SmAu2Si2 (I4/mmm), wavelength: 450, thickness: 10 by r²SCAN, for the best-conducting or the mean polarisation → ħω at interband Im ε = 1 (best-conducting or mean polarization) 0.31 eV
Ag4SO4Te (#198), (110) face by DFT-r2SCAN → surface energy per unit area 0.47 J/m^2
LiH2PO3 (Pna21) by DFT-r2SCAN → mass per unit volume 2.03 g/cm^3, decomposition energy ΔEd (compound minus competing phases) 2 meV atom⁻¹, E_coh 4.36 eV/atom; vs observed: density = 2.02 g/cm³ (single crystal)
ZnIn2SnP4 (I-4), temperature: 300 by Boltzmann equation in r²SCAN+rVV10 → average κ_lat (r2SCAN+vdW, 300 K) 40.2 W/mK, worst-direction phonon thermal conductivity kph at 300 K (Boltzmann transport, r2SCAN) 38.67 W/mK, ratio of largest to smallest principal lattice thermal conductivity at 300 K from the phonon Boltzmann equation at the r²SCAN level 1.06, mean ratio of phonon line width to phonon frequency at 300 K (DFT-BTE, r2SCAN) 0.33 %, Wigner coherence term as a fraction of the total lattice thermal conductivity at 300 K (r2SCAN, Boltzmann transport) 0.13 %